DFT results

r2SCAN run on Al4Si3 (No. 51) finished: V/N = 18 Å³ per atom